{"formula": "Sc2ZrRu2Ag2 (001)", "sg": "No. 139", "case": "slab: large", "xc": "the study of adsorption in BEEF-vdW (on RPBE's structures)", "BEEF-vdW error estimate for E_ads(H) [eV]": 0.11, "BEEF-vdW uncertainty in the adsorption energy of CO [eV]": 0.06, "σ_BEEF-vdW(ΔE_ads(H) − ΔE_ads(CO)) [eV]": 0.12}